Calculated properties

With mBEEF, we obtain for orthorhombic PdCo2SiO4 (#42) ((001)-plane biaxial strain: +1.5%) a calculated E_gap of 0.52 eV.